r²SCAN+rVV10 predicts that niobium triselenide [P2$_{1}$/m] has a magnetization M of 0.00 μB/atom.

r²SCAN predicts that Co5Ga [P-62m] has a magnetization M of 1.44 μB/atom.